DFT results

At the r2SCAN+rVV10 level, tetragonal ordered Ba$_{0.5}$Sr$_{0.5}$Hf$_{0.5}$Zr$_{0.5}$O$_{3}$ in P4mm shows a mass density of 6.86 g/cm³, a decomposition energy (negative if stable) of 24 meV per atom and a cohesive energy per atom of 7.06 eV/atom.
At the r2SCAN level, monoclinic B2 Be1 Mg1 O5 in P2$_{1}$/c shows a mass density of 2.70 g/cm³, a decomposition energy (negative if stable) of 39 meV per atom and a cohesive energy per atom of 6.34 eV/atom.
According to r2SCAN+rVV10, Na2CaHg in P4mm has a mass density of 3.78 g/cm³, a decomposition energy (negative if stable) of 57 meV per atom, a cohesive energy per atom of 1.56 eV/atom and a DOS at the Fermi level of 0.50 per eV per atom.
At the r2SCAN level, monoclinic Cu1 K3 Mo2 O8 in P2$_{1}$/c shows a mass density of 3.52 g/cm³, a decomposition energy (negative if stable) of 49 meV per atom and a cohesive energy per atom of 4.91 eV/atom.
According to r2SCAN+rVV10, trigonal Cs2 H6 Ni1 in P-3m1 has a mass density of 3.73 g/cm³, a decomposition energy (negative if stable) of 34 meV per atom and a cohesive energy per atom of 2.52 eV/atom.
According to r2SCAN, orthorhombic Cd1 In1 Sr1 in Pnma has a mass density of 5.96 g/cm³, a decomposition energy (negative if stable) of 9 meV per atom, a cohesive energy per atom of 2.27 eV/atom and a DOS at the Fermi level of 0.45 per eV per atom.
At the PBEsol level, hexagonal Au2 Cs3 Pt1 in P6$_{3}$/mmc shows a mass density of 7.47 g/cm³ and a DOS at the Fermi level of 0.30 per eV per atom.
At the PBEsol level, monoclinic niobium pentoxide in Cm shows a mass density of 4.32 g/cm³. In experiments on Nb2O5 (phase not stated), the density is 4.46 g/cm³.
According to r2SCAN, orthorhombic Hg1 In1 Nb3 Ti3 in Pmm2 has a mass density of 8.36 g/cm³, a decomposition energy (negative if stable) of 22 meV per atom and a DOS at the Fermi level of 0.90 per eV per atom.
At the r2SCAN level, rhombohedral H2 N2 Ti3 in R-3m shows a mass density of 4.91 g/cm³, a decomposition energy (negative if stable) of -4 meV per atom, a cohesive energy per atom of 5.41 eV/atom and a DOS at the Fermi level of 0.32 per eV per atom.
According to r2SCAN, cubic C1 Ce1 Ru3 in Pm-3m has a mass density of 10.53 g/cm³, a decomposition energy (negative if stable) of -31 meV per atom, a cohesive energy per atom of 6.35 eV/atom and a DOS at the Fermi level of 0.38 per eV per atom.
At the r2SCAN+rVV10 level, tetragonal Cs1 Cu1 S2 Zn1 in I-4m2 shows a mass density of 4.95 g/cm³, a decomposition energy (negative if stable) of 13 meV per atom and a cohesive energy per atom of 3.49 eV/atom. Experimentally, Cs1 Cu1 S2 Zn1 (phase not stated) has a density of 4.78 g/cm³ (calculated from X-ray cell).
At the r2SCAN level, double perovskite Sr$_{2}$ZnTeO$_{6}$ in I4/m shows a mass density of 6.14 g/cm³ and a cohesive energy per atom of 4.67 eV/atom.
At the r2SCAN level, monoclinic tantalum triselenide in P2$_{1}$/m shows a mass density of 7.86 g/cm³, a decomposition energy (negative if stable) of 46 meV per atom, a cohesive energy per atom of 4.59 eV/atom and a DOS at the Fermi level of 0.25 per eV per atom.
At the r2SCAN level, NaCaLuH6 in P-6 shows a mass density of 4.19 g/cm³, a decomposition energy (negative if stable) of -21 meV per atom and a cohesive energy per atom of 3.00 eV/atom.
According to r2SCAN, tetragonal Ge2 Ir2 Y1 in I4/mmm has a mass density of 11.72 g/cm³, a decomposition energy (negative if stable) of 12 meV per atom, a cohesive energy per atom of 6.06 eV/atom and a DOS at the Fermi level of 0.34 per eV per atom.
According to r2SCAN, tetragonal Ge1 Y1 Zr1 in I4/mmm has a mass density of 6.09 g/cm³, a cohesive energy per atom of 5.35 eV/atom and a DOS at the Fermi level of 0.868 per eV per atom.
At the r2SCAN level, LiGe in R-3m shows a mass density of 3.66 g/cm³, a decomposition energy (negative if stable) of 83 meV per atom, a cohesive energy per atom of 2.95 eV/atom and a DOS at the Fermi level of 0.11 per eV per atom. Measurements on LiGe (I41/a) find a density of 3.75 g/cm³.
At the r2SCAN+rVV10 level, hexagonal Cs1 Sb1 Zn1 in P6$_{3}$/mmc shows a mass density of 4.97 g/cm³, a decomposition energy (negative if stable) of -89 meV per atom and a cohesive energy per atom of 2.26 eV/atom.
At the r2SCAN level, trigonal Cd1 O2 Sr1 in P3$_{1}$21 shows a mass density of 5.38 g/cm³ and a cohesive energy per atom of 4.15 eV/atom.
According to r2SCAN+rVV10, orthorhombic indium selenide chloride in Pmn2$_{1}$ has a mass density of 4.31 g/cm³, a decomposition energy (negative if stable) of 68 meV per atom and a cohesive energy per atom of 3.20 eV/atom. In experiments on InSeCl (CdCl2 type, R-3m), the density is 4.52 g/cm³ (experimental density, not X-ray).
At the r2SCAN+rVV10 level, hexagonal Li1 Mg1 Sn1 in P6$_{3}$/mmc shows a mass density of 4.02 g/cm³, a decomposition energy (negative if stable) of 183 meV per atom, a cohesive energy per atom of 2.46 eV/atom and a DOS at the Fermi level of 0.30 per eV per atom.
According to r2SCAN, cubic H6 Li1 Ru1 Zr1 in F-43m has a mass density of 4.78 g/cm³, a decomposition energy (negative if stable) of 12 meV per atom, a cohesive energy per atom of 3.45 eV/atom and a DOS at the Fermi level of 0.39 per eV per atom.
At the r2SCAN+rVV10 level, monoclinic Hf1 Na2 Se3 in C2/m shows a mass density of 5.49 g/cm³, a decomposition energy (negative if stable) of -130 meV per atom and a cohesive energy per atom of 4.37 eV/atom.